r2SCAN+D3(BJ)-ATM predicts that a (100)-oriented surface of AgCuHgSiS₄ in I-4 (5.5 Å thick film) has an ionisation energy of 6.01 eV.
AM05 gives V_In (q = 0) in Ta₃InB₂ in P6₃/mmc (supercell of 36 atoms) a density of states within about 0.4 eV of the Fermi energy of 0.414 states/eV per atom.